First-principles data

Calculations on Y/Si co-doped HfO2 (6.25/3.12 cat.%, antipolar o-phase, Pbca) with 1.56% of its O sites vacant for charge balance (stress-free, one quasi-random Hf29Y2SiO63 cell) with r2SCAN+rVV10 yield a cell volume normalized per cation site of 33.16 Å3.